Computed values

[PET-OMat-S (machine-learned potential)] ordered Ga0.2Al0.8As0.2Sb0.8 (space group Imm2), (100) surface, 6.4 Å film: surface energy = 0.55 J/m²